First-principles data

formula; symmetry; case; theory; remark; heat of formation [eV per atom]; experiment
V3Cr3Si2; R32; -; SCAN; doubtful: it includes the strain energy of another functional's geometry; -0.4; -
orthorhombic Y4InN5; Immm; -; optB88-vdW; doubtful: it includes the strain energy of another functional's geometry; -1.6; -
orthorhombic ordered InAs0.5Sb0.5; Pmn21; -; rev-vdW-DF2; doubtful: it includes the strain energy of another functional's geometry; -0.1; -
Cd2Zn4S3Te2Se; Cm; -; MACE-MPA-0 (machine-learned potential); -; -0.6; -
LuInGaAlO6; Cm; -; DFT (r2SCAN); doubtful: it includes the strain energy of another functional's geometry; -2.7; -
trigonal TiCuAl; P3m1; -; r²SCAN+rVV10; -; -0.1; -
Na2SiO3; Cmc21; -; MACE-MPA-0 (machine-learned potential); -; -2.5; formation enthalpy -2.62 eV/atom (298 K)
tetragonal HfZrCN; P4/mmm; -; RPBE; doubtful: it includes the strain energy of another functional's geometry; -1.3; -
Sc2In2AlN5; C2/m; -; DFT (r2SCAN); -; -1.1; -
orthorhombic Sc3RuC4; Immm; -; MACE-MPA-0 (machine-learned potential); -; -0.5; -
monoclinic Pt4Tl2Bi3I3; Cm; atomically thin sheet, 1L; PET-MAD-S 1.6+D3(BJ) (machine-learned potential); -; -0.2; -
Ta4Fe4Bi3Sb; P-43m; -; MACE-MPA-0 (machine-learned potential); -; 0.2; -
rhombohedral AgAl; R-3m; -; PET-MAD-S 1.6 (machine-learned potential); -; 0.0; -
orthorhombic MgZnSiO4; Imma; -; DFT (PBE); -; -2.3; -
HfSn2S5Se; Cm; -; PET-OMAD-S+D3(BJ) (machine-learned potential); -; -0.9; -
monoclinic ScInSi2O7; C2; -; DFT (r2SCAN); -; -3.0; -
Hf4GeSiN8; C2/m; -; DFT-LDA; doubtful: it includes the strain energy of another functional's geometry; -1.6; -
Mg2SnSiN4; Pc; -; SevenNet-0 (machine-learned potential); -; -0.8; -
α-SnO; P4/nmm; sheet, 1 layer; MACE-MPA-0 (machine-learned potential); doubtful: it includes the strain energy of another functional's geometry; -1.3; -
cubic Ba2TiSnO6; Fm-3m; -; DFT (PBEsol); -; -2.8; -
tetragonal SrCu2Sb2; P4/nmm; -; PET-OMat-S (machine-learned potential); -; -0.4; -
monoclinic ZnCd2Ga2GeO8; Cm; -; PBE+D3(BJ); doubtful: it includes the strain energy of another functional's geometry; -1.5; -
CuPt-ordered Ga0.5Al0.5As; R3m; -; DFT (PBE); doubtful: it includes the strain energy of another functional's geometry; -0.4; -
monoclinic ordered Zr0.5Ti0.5Si2; P21/m; -; r²SCAN+rVV10; doubtful: it includes the strain energy of another functional's geometry; -0.6; -
orthorhombic-II zirconia; -; -; SevenNet-0 (machine-learned potential); -; -3.3; ZrO2 (phase not stated): formation enthalpy -3.804 eV/atom (298 K)
cubic potassium fluoride (KF); Fm-3m; -; DFT (PBEsol); -; -2.7; formation enthalpy -567.3 kJ/mol (298 K)
PdNi; Pmmn; -; PET-OMat-S (machine-learned potential); -; 0.0; -
LiGeTaO5; Pnma; -; SevenNet-l3i5 (machine-learned potential); -; -2.3; -
CaCu2O2; I41/amd; -; MACE-MPA-0+D3(BJ) (machine-learned potential); -; -1.5; -
monoclinic ordered In0.2Ga0.4Al0.4As; Cm; -; SevenNet-l3i5 (machine-learned potential); -; -0.4; -
MoSn2S6; R-3; -; MS2; doubtful: it includes the strain energy of another functional's geometry; -0.5; -
monoclinic Al5GaAs3I3; Cm; -; PET-OMat-S (machine-learned potential); doubtful: it includes the strain energy of another functional's geometry; -0.2; -